HSE06 predicts that a C_Si-Va_Si pair in 4H-SiC (hexagonal and quasi-cubic Si sites, net spin 0 μB at charge 0 and 1 μB at charge -1, metastable configuration at charge -1) (remark: the spin is unsure; may be a broken-symmetry spin state; such values missed their lab check) has a Franck–Condon relaxation energy in charge state 0 after a vertical transition from charge state -1 of 0.33 eV, a SHR in charge state 0, from the geometry of charge state -1 of 5.2, an effective vibrational energy ħΩ of the charge 0 state along the 0/-1 configuration coordinate of 55 meV, a Franck–Condon relaxation energy in charge state -1 after a vertical transition from charge state 0 of 0.29 eV, a SHR in charge state -1, from the geometry of charge state 0 of 4.7 and an effective vibrational energy ħΩ of the charge -1 state along the 0/-1 configuration coordinate of 52 meV.
r2SCAN on HSE06 geometries gives a P_Si-Sn_Si pair in α-quartz SiO2 (charge 0, spin 1/2, about C1 symmetry, nucleus: P with 4 O at 1.49 to 1.55 Å, part of the defect, 3.19 Å from the atom with the most spin) a ∫(ρ↑ − ρ↓) dV over the atom's Voronoi cell of 0.005 electrons.
LAK on r2SCAN geometries gives an In atom (bonded to 6 O; 2.71 Å from the defect) at interstitial H (charge +1; as a hydroxyl; nearest metals In at 2.6 Å, In at 2.7 Å, In at 2.7 Å, In at 2.8 Å and In at 2.9 Å) in indium zinc oxide (amorphous, 1 In per 1 Zn) (remark: such values missed their lab check, which had only other elements; a learned potential made the glass; the sign means little, as η is near 1) a ¹¹⁵In quadrupole coupling C_Q (eQV_zz/h) of -220 MHz.
PBE0-D3(BJ)/SMD//B3LYP-D4 with no outer waters gives the aqueous conversion of [Cd(C3H3O4)(H2O)5]⁺ (octahedral, singlet, ligand bound by 1 carboxyl O, protonated at carboxyl O) to [Cd(C3H3O4)(H2O)6]⁺ (pentagonal bipyramidal, singlet, ligand bound by 1 carboxyl O, protonated at carboxyl O) (balanced by liquid water; ligand, in any protonation state: malonate) (remark: not checked against measurements) a standard Gibbs free energy change at 25 °C of 26.7 kJ mol⁻¹.
r2SCAN+rVV10 predicts that the band of the antisymmetric Si-C stretch of CH3 bonded to Mo and Si (one mode per cell) at the reacting site before the step Cl* + SiMe3* → SiMe3Cl (earlier: SiMe3Cl dissociates at its bond to Cl) on bare Mo(110) (1.1 nm² cell) (remark: not checked against measurements) has an IR intensity per cell with the field normal to the surface of 0.0 km/mol.
HSE06 ΔSCF on r2SCAN+rVV10 geometries gives a C atom (in C2H6Ga; bonded to 3 H and Ga; one of 2 alike) of reacted GaMe3 (split into C2H6Ga (on Ge) and CH3 (on Ge)) on H–Ge(100)(2×1) with one Ge–H bond per dimer atom (coverage 0.78 × 10¹⁴ cm⁻²) (remark: not checked against measurements; other products may be lower) a C 1s core-level shift (CLS) referenced to C with 3 H and one Ga as bonded neighbors in the free TMGa molecule of -0.99 eV.
LAK on r2SCAN geometries gives an O atom (bonded to 3 Ga; 2.87 Å from the defect) at an O vacancy (charge 0; the missing O was bonded to 3 Ga; nearest metals Ga at 1.4 Å, Ga at 1.7 Å, Ga at 2.0 Å, Ga at 3.3 Å and Ga at 3.7 Å) in amorphous 1:4:1 indium-gallium-zinc oxide (remark: such values missed their lab check; a learned potential made the glass; includes a lasting rearrangement of the glass) a C_Q(¹⁷O) of 5.22 MHz.
HSE06 ΔSCF predicts that an N atom (bonded to 1 Si at 1.85 Å and 3 Ga at 1.94 to 2.00 Å; bonded to the added Si; 1.4 Å into the GaN from the interface at the Ga face (0001) of GaN) at a Ga dangling bond (backed by three N) with Si in place of the Ga (charge 0; 0.6 Å into the GaN from the interface at the Ga face (0001) of GaN) in a stack of SiO2/GaN system (polar GaN orientations) (remark: atoms' shifts narrowly missed their lab check; one small model of the interface) has a N 1s chemical shift relative to the same atom in the absence of the defect of 0.10 eV.
r2SCAN on r2SCAN+rVV10 geometries predicts that intact adsorbed MoO2Cl2 on (10-10)-oriented AlN whose outermost Al atoms each carry one OH and whose outermost N atoms each carry one H (coverage 1.08 × 10¹⁴ cm⁻²) (remark: the surface is metastable, as it has a lower form) has a vacuum-level shift upon adsorption (vs. the adsorbate-free surface) of 1.22 eV.
optB88-vdW//rev-vdW-DF2 gives the dissociation step Ti(C6H6)2(a) → Ti(C6H6)(a) + C6H6(a) on the Si-terminated C49-TiSi2(021) slab (bulk cell with a < c < b) (remark: the same calculation in rev-vdW-DF2 missed its lab check; the path may rise further; only an estimate, as no saddle converged) an activation energy from the adsorbed reactant of 0.21 eV and an ETS relative to the gas-phase reactant of -0.80 eV.
r2SCAN with semicore states predicts that a Zn atom (bonded to 5 O at 1.92 to 2.39 Å) in amorphous In-Ga-Zn oxide (In:Ga:Zn = 2:3:1) (defect-free, quenched sample 4) (remark: such values missed their lab check; a learned potential made the glass) has a C_Q(⁶⁷Zn) of 21.8 MHz.
RPBE//r2SCAN+rVV10 gives the etch reaction HfF4(s) + 3 Hdmae(g) → HfF(dmae)3(g) + 3 HF(g) (dmae = 2-dimethylaminoethoxide) of bulk HfF4 crystal (space group C2/c) (remark: only r2SCAN+rVV10 has a lab check's verdict) an overall ΔE per removed atom of 2.10 eV.
r2SCAN gives an O atom (bonded to 1 In and 2 Ga; 3.50 Å from the defect) at interstitial H (charge +1; as a hydroxyl; nearest metals Ga at 2.4 Å, In at 2.6 Å, Ga at 2.7 Å, In at 2.7 Å and Ga at 2.8 Å) in amorphous In-Ga oxide (In:Ga = 2:1) (remark: such values missed their lab check; a learned potential made the glass) a C_Q(¹⁷O) of 3.79 MHz and an electric field gradient asymmetry parameter of 0.69.
one-shot HSE06 on r2SCAN+rVV10 orbitals and geometries predicts that a free-standing (110) film of 4 cation layers cut from α-PbO2-type (Pbcn) GeO2 (indexed on a 4.3 × 5.3 × 4.8 Å cell, with 2 H2O taken up on each face per 33 Å² cell) (remark: not checked against measurements; sensitive to the arrangement of H; the k-mesh can miss a band edge) has an EA (bulk band edge, mean of both faces) of 4.67 eV.
r2SCAN+rVV10 predicts that the anatase polymorph of TiO2 doped substitutionally with 1 Sc (for Ti) and interstitially with 1 Li per 16 formula units (minimum-energy arrangement among those tried, cell and ions relaxed to zero stress, Pmm2) (remark: not checked against measurements) has an average Sc–ligand bond length of 2.056 angstrom, an effective coordination number of Sc of 5.8, an average Ti–ligand bond length of 1.948 angstrom, an effective coordination number of Ti of 5.9, an average Li–ligand bond length of 1.922 angstrom and an effective coordination number of Li of 4.3.
HSE06 gives a Mn_Ga-Sc_Ga pair in GaN (charge -1, spin 5/2, about Cs symmetry, nucleus: Mn with 4 N at 2.06 to 2.08 Å, part of the defect and with the most spin) (remark: transition-metal guests' couplings missed their lab check; the orbital term is left out, and may be large) a smallest-magnitude principal value of the ⁵⁵Mn hyperfine tensor of -107 MHz, a ⁵⁵Mn principal hyperfine coupling constant of intermediate magnitude of -107 MHz, a ⁵⁵Mn principal hyperfine coupling constant (largest in magnitude) of -108 MHz and a core contribution to the isotropic hyperfine coupling A_iso(⁵⁵Mn) of -224 MHz.
LAK on r2SCAN geometries gives an In atom (bonded to 5 O at 2.10 to 2.20 Å) in indium zinc oxide (amorphous, 1 In per 3 Zn) (pristine, quenched model 7) (remark: such values missed their lab check, which had only other elements; a learned potential made the glass) a ¹¹⁵In quadrupole coupling C_Q (eQV_zz/h) of -85 MHz.
r2SCAN ΔSCF on r2SCAN+rVV10 geometries gives an O atom (bonded to C and Ti; accepting an H bond from O; one of 4 alike) of intact adsorbed Ti(OEt)4 on hydroxylated alpha-phase Al2O3 (0001) with 15.3 × 10¹⁴ bridging OH groups per cm² (coverage 0.73 × 10¹⁴ cm⁻²) (remark: not checked against measurements) a core-level O 1s binding-energy shift (relative to O bonded to C and Ti in gaseous Ti(OEt)4) of -0.68 eV, an initial-state part of the O 1s shift (relative to O bonded to C and Ti in gaseous Ti(OEt)4) of 0.19 eV and a final-state (screening) part of the O 1s shift (relative to O bonded to C and Ti in gaseous Ti(OEt)4) of -0.87 eV.
r2SCAN gives an Na atom occupying an Ru site in amorphous Ru70Ta30 (averaged over the different sites) (remark: a learned potential made the glass) a net Bader charge of Na of 0.72 e, a Bader region volume of the Na atom of 6.5 Å3, a μ(Na) of 0 μ_B and a nearest-neighbour distance from Na of 2.57 angstrom.
HSE06 predicts that Al on Zr's site next to interstitial H in HfZrO4 (space group Pc) (polar orthorhombic phase, Hf and Zr in alternate (001) planes, charge -1, spin 1/2, about C1 symmetry, nucleus: Hf with 7 O at 2.06 to 2.24 Å, 3.45 Å from the atom with the most spin) (remark: hardly checked against measurements for such a metal; this charge is never the stable one; the isotropic part lacks core polarization) has a ¹⁷⁷Hf isotropic hyperfine parameter a_iso of 29.0 MHz and a ¹⁷⁷Hf anisotropic hyperfine parameter b (A∥ = a + 2b) of -0.74 MHz.
PBEsol ΔSCF on r2SCAN+rVV10 geometries predicts that a surface Rh atom (bonded to 9 Rh, and to C of the adsorbate; 0.2 Å above the adsorbate-free surface's top heavy atom; one of 2 alike) beside the adsorbed product of the step ZnEt* → Zn* + Et* (earlier: ZnEt2 dissociates at its bond to Et) on clean (111) surface of rhodium (coverage 1.01 × 10¹⁴ cm⁻²) (remark: its lab check passed, but had no case like this; the product may have lower forms) has a binding energy of the Rh 3d5/2 photoemission line (zero at the Fermi level, calibrated using one measured line) of 307.05 eV and a Rh 3d5/2 BE shift from the substrate signal of -0.17 eV.
LAK on r2SCAN geometries predicts that a Zn atom (bonded to 3 O; 3.04 Å from the defect) at interstitial H (charge +1; as a hydroxyl; nearest metals Ga at 2.3 Å, Ga at 2.4 Å, Ga at 2.6 Å, Zn at 2.6 Å and Zn at 3.0 Å) in gallium zinc oxide (amorphous, 2 Ga per 1 Zn) (remark: such values missed their lab check; a learned potential made the glass) has a C_Q(⁶⁷Zn) of 48.9 MHz.
DD-RSH-CAM gives the point defect Al_Ga in ZnInGaO4 (space group R3m, rhombohedral) (remark: this charge state isn't settled) a nearest-neighbour Al–O distance, charge state +2 of 1.75 angstrom and an Al off-site displacement, q = +2 of 0.32 angstrom.
r2SCAN+rVV10 predicts that the band of the rock of CH3 bonded to Al and Ru (the higher in wavenumber of 2 such; one mode per cell) at the reacting site after the step AlMe3 → AlMe2* + Me* on clean (0001) surface of ruthenium (computational cell 1.0 nm² in area) (remark: not checked against measurements; the product may have lower forms) has an IR intensity per cell with the field normal to the surface of 0.0 km/mol.